Simulation summary

r2SCAN+rVV10 shifted to the HSE06 gap run on C14H13IN2O3 (P-1, triclinic) finished: index of refraction at 589 nm along a principal axis tilted 32° from b = 1.69, refractive index for 589 nm light polarised at an angle of 39° to the a-axis = 1.95, principal refractive index at 589 nm (axis inclined 30° to c) = 2.40